Computed values

- ZnO (hexagonal, P63mc) with 6.25% Ge occupancy on the Zn site (2.6×10²¹ cm⁻³), periodic array of neutral dopants, at the undoped r2SCAN lattice, no spin-orbit coupling: TASK on r2SCAN geometries (remark: not checked against measurements) CB velocity ratio (doped/undoped, corrected for zone folding, at the EF expected for 1 e⁻ per dopant) 0.85, conduction-band spectral weight after unfolding, at the energy one electron per impurity atom would reach 63 %, Ge character of the conduction band at the Fermi level corresponding to one electron per dopant 9.0 %, percentage contribution of the replaced atom to the undoped conduction band, at the level it would fill to if each dopant gave one electron 2.7 %
- amorphous SiO2 with 4.1 OH/nm², MoO2Cl2 adsorbed on a full inhibitor layer of butyl(dimethylamino)dimethylsilane (bound by SiMe2(nBu)(NMe2) + H* → SiC6H15* + C2H7N; 2.1 per nm²), 1.45 nm² cell: r2SCAN+rVV10 (remark: one patch of a glass that a learned potential made; the slab has a lower form) minimum interatomic distance between Mo of the adsorbed molecule and O of the substrate surface 3.37 Å, elevation of the precursor's Mo above the highest non-hydrogen atom of the undisturbed layer -1.6 Å, adsorbate net charge from Bader analysis -0.01 e
- the reaction BO* → B* + O* on Rh(111): harmonic transition-state theory on rev-vdW-DF2 (remark: this method missed its lab check on barriers) 200 °C forward rate constant, log10(k/s⁻¹) -12.0, 300 °C forward rate constant, log10(k/s⁻¹) -7.9, 400 °C forward rate constant, log10(k/s⁻¹) -5.1, log10 of the reverse reaction rate per site in s⁻¹ at unit coverages and 300 °C 2.8
- (100)-oriented orthorhombic Hf0.5Zr0.5O2 on amorphous SiO2, Si atom (bonded to 4 O at 1.59 to 1.82 Å; 2.9 Å from the defect's centre; 6.1 Å into the amorphous SiO2 from the interface) at an O vacancy (charge +2; 4.6 Å into the amorphous SiO2 from the interface) in a stack: HSE (remark: one small model of the interface; the alloy is an ordered stand-in; atoms move off their sites) silicon partial atomic charge (IAO scheme, ground state) 1.84 e